| compound | space group | theory | result |
|---|---|---|---|
| NaRbCsP | P-3m1 | r²SCAN+rVV10 | DOS effective mass m_d* of the conduction band 0.20 m_e; effective density of states in the conduction band at room temperature 2.3e+18 cm⁻³; E_CB2 − E_CB1 1.55 eV; effective mass (holes) 4.5 m_e; hole DOS mass m_dh 13 m_e; N_V (300 K) 1.1e+21 cm⁻³ |
| CeRbSe2 | R-3m | r²SCAN+rVV10 | DOS effective mass m_d* of the conduction band 20 m_e; effective density of states in the conduction band at room temperature 2.2e+21 cm⁻³; energy offset of the next same-spin conduction band 0.00 eV; hole DOS mass m_dh 27 m_e; N_V (300 K) 3.4e+21 cm⁻³; spacing between the uppermost valence band and the next one of like spin 1.53 eV |
| SiTe2 | I-42d | r²SCAN+rVV10 | DOS effective mass m_d* of the conduction band 0.74 m_e; effective density of states in the conduction band at room temperature 1.6e+19 cm⁻³; E_CB2 − E_CB1 0.00 eV; effective mass (holes) 0.53 m_e; hole DOS mass m_dh 0.51 m_e; N_V (300 K) 9.2e+18 cm⁻³ |
| Ag2Te4O11 | P-1 | DFT-r2SCAN | DOS effective mass m_d* of the conduction band 1.1 m_e; effective density of states in the conduction band at room temperature 2.9e+19 cm⁻³; E_CB2 − E_CB1 0.74 eV; effective mass (holes) 9.3 m_e; hole DOS mass m_dh 11 m_e; N_V (300 K) 9e+20 cm⁻³ |
| Bi4GeS7 | Cm | r²SCAN+rVV10 | DOS effective mass m_d* of the conduction band 0.35 m_e; effective density of states in the conduction band at room temperature 5.2e+18 cm⁻³; E_CB2 − E_CB1 0.12 eV; effective mass (holes) 0.93 m_e; hole DOS mass m_dh 1.6 m_e; N_V (300 K) 5.1e+19 cm⁻³ |
| Li2Ag4P6O18·2H2O | P-1 | DFT-r2SCAN | DOS effective mass m_d* of the conduction band 0.59 m_e; effective density of states in the conduction band at room temperature 1.1e+19 cm⁻³; E_CB2 − E_CB1 1.78 eV; effective mass (holes) 14 m_e; hole DOS mass m_dh 11 m_e; N_V (300 K) 9.4e+20 cm⁻³ |
| C11H12ClNO4S | P-1 | r²SCAN+rVV10 | DOS effective mass m_d* of the conduction band 5.7 m_e; effective density of states in the conduction band at room temperature 3.4e+20 cm⁻³; E_CB2 − E_CB1 0.21 eV; hole DOS mass m_dh 16 m_e; N_V (300 K) 1.7e+21 cm⁻³; energy spacing of the two uppermost valence bands 0.18 eV |
| BiEuCa2Na3Sb2 | Amm2 | r²SCAN+rVV10 | DOS effective mass m_d* of the conduction band 0.25 m_e; effective density of states in the conduction band at room temperature 3.2e+18 cm⁻³; energy offset of the next same-spin conduction band 0.24 eV; absolute energy difference between the majority- and minority-spin conduction band edges 0.25 eV; effective mass (holes) 8.5 m_e; hole DOS mass m_dh 5.6 m_e |
| C11H16ClN5O2 | Cc | r²SCAN+rVV10 | DOS effective mass m_d* of the conduction band 16 m_e; effective density of states in the conduction band at room temperature 1.6e+21 cm⁻³; E_CB2 − E_CB1 0.00 eV; effective mass (holes) 3.8 m_e; hole DOS mass m_dh 5.5 m_e; N_V (300 K) 3.3e+20 cm⁻³ |
| SrRbPSe4 | P2_1/m | r²SCAN+rVV10 | DOS effective mass m_d* of the conduction band 0.76 m_e; effective density of states in the conduction band at room temperature 1.7e+19 cm⁻³; E_CB2 − E_CB1 0.39 eV; effective mass (holes) 1.0 m_e; hole DOS mass m_dh 3.3 m_e; N_V (300 K) 1.5e+20 cm⁻³ |
| Fe5O3F7 | C2 | r²SCAN+U | DOS effective mass m_d* of the conduction band 20 m_e; effective density of states in the conduction band at room temperature 2.2e+21 cm⁻³; energy offset of the next same-spin conduction band 0.01 eV; absolute energy difference between the majority- and minority-spin conduction band edges 0.26 eV; hole DOS mass m_dh 12 m_e; N_V (300 K) 9.9e+20 cm⁻³ |
| YbCo4O8 | C2/m | r²SCAN+U | DOS effective mass m_d* of the conduction band 14 m_e; effective density of states in the conduction band at room temperature 1.4e+21 cm⁻³; energy offset of the next same-spin conduction band 0.02 eV; absolute energy difference between the majority- and minority-spin conduction band edges 1.08 eV; effective mass (holes) 2.9 m_e; hole DOS mass m_dh 2.7 m_e |